Computed values

[r2SCAN+U+rVV10] K2MoCl6 in C2/m: formation energy = -1.67 eV per atom [lab value: K2MoCl6 (Fm-3m): formation enthalpy = -1475 kJ/mol (single crystal, 298 K)]